| Formula | Space group | Functional | Result | experiment |
|---|---|---|---|---|
| F2Hg | Fm-3m | r²SCAN | mass per unit volume 9.28 g cm⁻³; energy relative to competing phases -220 meV/atom; atomisation energy per atom 2.35 eV/atom | cohesive energy 2.25 eV per atom (heats of formation) |
| O8Te2Zr | C2/c | r²SCAN | ΔH_f -1.69 eV/atom | - |
| Ta4Ni2Pt3 | I4/mmm | r²SCAN | B_0 246 GPa | - |
| Nb6PdSeTa | P4/nmm | rev-vdW-DF2 | ΔH_f -0.23 eV/atom | - |
| KN5OSi3Sr2 | P21/c | r²SCAN | ⟨γ⟩_Wulff 0.49 J m⁻²; surface area fraction of the dominant form on the equilibrium crystal shape 77 %; flatness of the Wulff polyhedron 6.51; crystal elongation from the Wulff construction 1.07; sphericity of the equilibrium crystal shape 0.54; 5 nm particle formation energy -1.391 eV/atom | - |
| Ba2TiO4 | Fmm2 | HSE | magnetization M 0.00 μB per atom | - |
| BeRh2S4 | Fd-3m | r²SCAN | magnetization M 0.00 μB per atom | - |
| BeIr10Zn9 | Cm | r²SCAN | mass per unit volume 15.32 g cm⁻³; energy relative to competing phases 29 meV/atom; atomisation energy per atom 4.64 eV/atom; N(E_F) 0.25 per eV per atom | - |